DFT results

[PBE] YScFe₂O₆ in P3̄m1: spin polarisation near the Fermi level = 22.18 %